[PBEsol] Si: the Si(001) surface with 1 P and 2 H added, and 2 Si removed, structure 76574b: energy from the start = -0.29 eV